MgCd5STe5 in P3m1, neutral Cd-on-Te antisite (site 1 of 5), 36-atom cell / r2SCAN / average outward relaxation of the first-neighbor shell around the defect: -0.008 Å / displacement d_max of the most displaced host atom: 0.220 Å
ZrS2, V substituting for Zr in a sheet, 6.25% V / PBEsol / net μ_spin per cell: 1 Bohr magnetons / maximum spin magnetic moment on a single atom: 0.859 Bohr magnetons
FeAl3(001) slab in P4_2/mnm, 12.6 Å film / HSEsol / calculated energy band gap: 0.5 eV
Ag2RhBr6 in P-31m, isolated sheet, 1 layer / rVV10 / E_vac − E_F: 6.4 eV
WTi2SiC4(11-20) slab in P3m1, 4.8 Å film / SOGGA / E_vac − E_CBM: 3.8 eV
MgRh3B in C2 / r2SCAN / density of states N(E) averaged over approximately E_F ± 0.4 eV: 0.626 states/eV per atom
RbBeCl3 in C2/m, potassium-on-rubidium substitution, 1 in 6 / HISS / calculated widest band gap in the vicinity of the Fermi level: 7.675 eV / calculated ε(lowest unoccupied) − ε(highest occupied): 7.675 eV
Rh4Ni3Ge(100) slab in I4/mmm, 5.7 Å film / vdW-DF-C09 / magnetic moment: 0.2 μB per atom
NbMoO4(100) slab in I-4m2, 4.0 Å film / PET-OMAD-S (machine-learned potential) / surface energy γ: 1.0 J/m2
CdZn5S3Se3 in Cm, boron-on-zinc substitution (site 3 of 5), 1 in 15 / r2SCAN / calculated widest band gap in the vicinity of the Fermi level: 1.896 eV / calculated ε(lowest unoccupied) − ε(highest occupied): 0.000 eV
Ta5Nb2MoC8 in C2/m, neutral carbon monovacancy (next to 2 Nb and 4 Ta), 32-atom cell, from the pure elements / PBEsol / defect formation enthalpy ΔH_f: 0.6 eV
Ti3TaC2 in P6_3/mmc, fluorine-on-carbon substitution, 1 in 16 / SevenNet-0 (machine-learned potential) / ΔE_sub: -2.5 eV
NaSrPb3B3N6 in R-3m / HSE06 / calculated energy band gap: 0.8 eV
Rb3NbSeSTe2 in Cm / PET-OMat-S (machine-learned potential) / E_form: -1.0 eV per atom
ScTiPd2 in P4/mmm / optB88-vdW / density of states N(E) averaged over approximately E_F ± 0.4 eV: 1.176 states/eV per atom
ordered Ge0.2Si0.8O2 in Cm, sulfur-on-oxygen substitution (site 3 of 7), 1 in 20 / HSE06 / calculated widest band gap in the vicinity of the Fermi level: 5.540 eV / calculated ε(lowest unoccupied) − ε(highest occupied): 5.540 eV
CrRu2(100) slab in Pnma, 10.3 Å film / TM (remark: doubtful: it includes the strain energy of another functional's geometry) / surface energy γ: 3.6 J/m2
Pd2NiAu in P4/mmm, mercury-on-gold substitution, 1 in 8 / PBEsol / ΔE_sub: -0.2 eV
WPt5(100) slab in Cmmm, 7.8 Å film / HSE06 (remark: doubtful: it includes the strain energy of another functional's geometry) / surface energy γ: 2.3 J/m2
LiBa2AlS4 in P21/m / r2SCAN / E_form: -2.0 eV per atom
TiTaMn4 in F-43m, magnesium-on-manganese substitution, 1 in 16 / r2SCAN (remark: doubtful: the cells may be in different spin or electronic states, so their differences needn't come from the stated change) / density of states N(E) averaged over approximately E_F ± 0.4 eV: 0.807 states/eV per atom / spin polarization near the Fermi level: -6.02 % / net μ_spin per cell: 17.25 Bohr magnetons / maximum spin magnetic moment on a single atom: 2.659 Bohr magnetons
LaPdGaAl2(010) slab in Imm2, 8.7 Å film / HSE06 / calculated energy band gap: 0.0 eV
Pt2Te3 in C2/m, lithium-on-platinum substitution (next to 3 Pt and 3 Te), 1 in 12 / HSE06 / density of states N(E) averaged over approximately E_F ± 0.4 eV: 0.285 states/eV per atom
Na2NiO2 in Cmc2_1, cobalt-on-nickel substitution, 1 in 6 / PBEsol / net μ_spin per cell: 1 Bohr magnetons / maximum spin magnetic moment on a single atom: 0.791 Bohr magnetons
Y5PtZn4 in P4/mmm, (101) surface, 13.8 Å film / LDA / E_vac − E_F: 2.8 eV
CoSb2O6(10-11) slab in P-31m, 9.4 Å film / HLE16 (remark: not the ground state) / maximum spin magnetic moment on a single atom: 2.655 Bohr magnetons
ScFe8Al3 in P3m1 / r2SCAN / cell parameter a: 4.857 Å / c-axis length: 7.848 Å
PbZrO3 in P2_1/c, neutral oxygen interstitial, 40-atom cell / HSE06 / displacement d_max of the most displaced host atom: 0.609 Å
In3WO3F3 in R3 / PET-OMat-S (machine-learned potential) / average volume per atom: 19 Å^3/atom
BaZnP in C2/m, (010) surface, 12.5 Å film / PET-MAD-S 1.6 (machine-learned potential) / surface energy γ: 0.7 J/m2
ordered AlP0.25As0.75(11-20) slab in P3m1, 9.9 Å film / HISS / E_vac − E_CBM: 3.6 eV
Sc3PtZn3Si2(10-10) slab in P-62m, 16.9 Å film / HSE06 / density of states N(E) averaged over approximately E_F ± 0.2 eV: 0.263 states/eV per atom